Calculations on an isolated W adatom on strained Al(111) (in-plane εxx = εyy = −3%) with r2SCAN+rVV10 (remark: a lower site may have been missed) yield a nearest Al neighbor distance in the transition-state geometry of the most favorable hop of 2.42 Å, a height above the topmost atom of the clean surface at the saddle point of the lowest-barrier hop of 1.74 Å and a magnitude of the adatom's Hirshfeld spin moment at the transition state of the lowest-barrier hop of 1.94 Bohr magnetons.